Q: What does r²SCAN+rVV10 give for Nb2MoSe2S4 [Cm]?
A: The per-atom electron population of the occupied Nb(4d) states is 4.0, the per-atom electron population of the occupied Mo(4d) states is 5.2, the occupied Mo 4d band centre relative to E_F is -2.66 eV, the per-atom electron population of the occupied Se(4p) states is 4.2, the occupied Se 4p band centre relative to E_F is -3.17 eV and the per-atom electron population of the occupied S(3p) states is 4.4.